First-principles data

| formula | symmetry | system | theory | remark | result |
|---|---|---|---|---|---|
| reaction CH4* → CH3* + H* on Si-terminated tetragonal WSi2(112) precovered with 4.8 CH3 per nm² | - | periodic surface cell of 1.24 square nanometres | rev-vdW-DF2 | this method missed its lab check on clean surfaces' barriers | reaction barrier measured from the adsorbed reactant 2.15 eV; ETS − E(separately adsorbed products) 1.48 eV; Ea,app (from the gas-phase reactant) 2.02 eV; ΔETS relative to the clean surface (gas-phase reference for both) 0.74 eV |
| Mo(PF3)6 adsorbed on Mo(110) precovered with 1.7 PF3 per nm² | - | 1.75 nm² cell | RPBE//rev-vdW-DF2 | the same calculation in rev-vdW-DF2 missed its lab check on clean surfaces | binding energy to the surface (negative if bound) 0.32 eV; coverage-induced change in adsorption energy from the clean surface (positive if weaker) -0.05 eV |
| gas-phase ligand exchange between WHCl4 and BH3 to form WH2Cl3 and BH2Cl | - | - | PBE0-D3(BJ)//ωB97X-D3(BJ) | not checked against measurements; a structure keeps a stray imaginary mode; strong spin-orbit coupling is left out | enthalpy change of the reaction at 298 K -24.4 kJ mol⁻¹ |
| polar orthorhombic (Pca21) HfO2 with Sc on 12.5% of the cation sites and compensating vacancies on 3.12% of the O sites | - | Hf28Sc4O62 SQS (one configuration), (111) film strained biaxially by 0%, collective polarization reversal, o-t-o path | PBEsol | not checked against measurements; the tetragonal structure is distorted | polarization switching barrier 48.7 meV per formula unit; energy difference between the reversed and initial states at fixed dopant positions 23.6 meV per formula unit; Psp (half the switching charge along c) 43.8 μC cm⁻² |
| amorphous Y2Si2O7 | - | one Ne atom | r2SCAN+rVV10 | not checked against measurements; a learned potential made the glass | median over 5 cells of the minimum solution energy (relative to the free gas, negative if bound) -0.01 eV; median of the minimum-energy-site solution energies of 5 cells (ZPVE included, free gas as reference, negative means bound) 0.01 eV |
| near-interface Ge dangling bond (three O neighbours) with an extra Br, GeO2 on Ge(001) | - | 3.6 Å from interface 2 on the amorphous GeO2 side | HSE06 | one site in one model | net spin magnetic moment in charge state 0 0.00 μ_B; nearest-neighbor distance of the Br atom, to Ge, charge state 0 2.226 angstrom; atomic charge of Br in the intrinsic atomic orbital basis, charge state 0 -0.14 e |
| 4H-SiC | - | sulfur-sulfur pair (S(C)–S(C)), 4H polytype, charge +1, spin 1/2, on the hexagonal site of C and the quasi-cubic site of C, about Cs symmetry, nucleus: Si with 4 C at 1.88 to 1.89 Å, 2.73 Å from the atom with the most spin, mean of 2 alike | DD-PBE0 on HSE06 geometries | - | Voronoi atomic spin population ρ 0.052 electrons |
| single Sb adatom on TiN(111) with 1 ML of O occupying the sites of the next N layer | - | - | transition-state theory on rev-vdW-DF2 with r2SCAN+rVV10's prefactor | the same calculation in r2SCAN+rVV10 missed its lab check on barriers; an idealized termination | surface-diffusion hop rate per path, lowest-barrier direction, 25 °C 4.8e+08 s⁻¹; surface-diffusion hop rate per path, lowest-barrier direction, 100 °C 2.6e+09 s⁻¹; surface-diffusion hop rate per path, lowest-barrier direction, 250 °C 1.8e+10 s⁻¹; surface-diffusion hop rate per path, lowest-barrier direction, 400 °C 5.1e+10 s⁻¹ |
| a Ge vacancy near the interface of Al2O3 on Ge(001) | - | 7.6 Å into the Ge from interface 1, the upper (001) face of Ge against Al2O3, at a site bonded to 4 Ge | HSE06 | one site in one model; a nearby site is lower; a lower state of another sort isn't counted; not converged with the cell's size; this method missed its lab check | Hubbard U of the defect level, U_eff, with q = -2 as the middle charge state 0.51 eV |
| alpha-quartz GeO2 | P3121 | Y on Ge's site next to a vacancy of O, charge 0, spin 1/2, about C1 symmetry, nucleus: O with 2 Ge at 1.75 to 1.77 Å, 1.77 Å from the atom with the most spin | r2SCAN on HSE06 geometries | this charge is never the stable one | ¹⁷O quadrupole coupling constant -6.19 MHz; Voronoi atomic spin population ρ 0.086 electrons |
| C | Fd-3m, no. 227 | substitutional chromium impurity, q = -1, S = 1/2, no scattering by free electrons or holes | r2SCAN + T-matrix and Boltzmann transport | this method missed its lab check on dopants that give free carriers; leaves out scattering by the defect's spin or reorientation; rough, as it's largely extrapolated to long waves; rough, as its electronic state depends on the k-points | phononic thermal conductivity at 300 K with 1 × 10²¹ defects per cubic centimetre 181 W/m-K |
| Ni2Si | Pnma, no. 62 | iron diffusion via vacancies, Ni-substitutional, in a pair with V_Ni, axes chosen so that c > a > b | RPBE on r2SCAN geometries | - | μ(Fe) at the transition state 1.36 μ_B |
| *CH2CHNCH → *CHCHNCH + *H on NiAl(100) (Al-terminated) | - | - | r2SCAN+rVV10//rev-vdW-DF2 | the same calculation in rev-vdW-DF2 missed its lab check | reaction barrier measured from the adsorbed reactant 0.86 eV |
| lone Sn adatom at a step of Ni(100) whose edge runs along a close-packed row | - | - | r2SCAN+rVV10 | this method missed its lab check on barriers | Ea for hopping on the upper terrace 0.536 eV; Ea for hopping along the step foot 0.385 eV; Ea for step descent by hopping (initial state at the upper step edge) 0.955 eV; ΔEES for the hopping mechanism, ETS(descent) − ETS(terrace) 0.592 eV; exchange barrier for interlayer transport down the step, measured from the upper-edge site 0.944 eV; step-edge (Ehrlich–Schwoebel) barrier for interlayer exchange, descent saddle minus terrace saddle 0.581 eV |
| fluorinated α-phase Al2O3(0001) with 15.3 F per square nanometre | - | ligand transfer F* + AlCl2(CH3) → Cl* + AlFCl(CH3), which hands Cl to a top Al atom (originally bonded to 3 O and 3 F), in-plane supercell area: 1.37 nm2 | transition-state theory on r2SCAN+rVV10 | this method missed its lab check on barriers; a surface atom is also pulled from its site; the products lie above the transition state | log10 of the reaction rate per free site (s⁻¹) from the gas at 1 Torr and 150 °C -13.3; log10 of the reaction rate per free site (s⁻¹) from the gas at 1 Torr and 250 °C -10.7; log10 of the reaction rate per free site (s⁻¹) from the gas at 1 Torr and 350 °C -8.9; lg(k/s⁻¹) at 150 °C, reactant already adsorbed -5.4; lg(k/s⁻¹) at 250 °C, reactant already adsorbed -2.1; lg(k/s⁻¹) at 350 °C, reactant already adsorbed 0.2 |
| MgZn7Se8 | F-43m, no. 216 | arsenic replacing magnesium, ordered phase of the alloy | DD-RSH-CAM | a charge may not be stable | most positive thermodynamically stable charge state 3 e |